Calculations on C replacing O neighboring Mg replacing Zr in monoclinic ZrO2 (charge +1, spin 1/2, on the O site with 3 Zr at a mean 2.09 Å, about C1 symmetry, nucleus: Zr with 6 O at 2.02 to 2.33 Å and 1 C at 2.36 Å, 2.36 Å from the atom with the most spin) with DD-PBE0 on HSE06 geometries (remark: this charge is never the stable one; the isotropic part is numerically unsure by about 3 MHz; the isotropic part lacks core polarization) yield an isotropic component of the ⁹¹Zr hyperfine tensor of -0.71 MHz.